Calculated properties

Within GGA-PBE, a HfZr(11-20) slab (P-6m2, hexagonal) (9.5 Å slab) (remark: doubtful: it includes the strain energy of another functional's geometry) is found to have a γ_surf of 1.72 J/m². a NbCoNiSi2(100) slab (I-4m2, tetragonal) (3.6 Å slab) was studied in GGA-PBE (remark: doubtful: it includes the strain energy of another functional's geometry), where its γ_surf equals 2.35 J/m². Within PET-OMat-S (machine-learned potential), the (101) surface of PtAu (P4/mmm) (9.1 Å film) is found to have a γ_surf of 1.25 J/m². Within vdW-DF-cx, the (010) surface of Mg2Be4P3N (Cm) (7.0 Å film) (remark: doubtful: it includes the strain energy of another functional's geometry) is found to have a γ_surf of 1.02 J/m².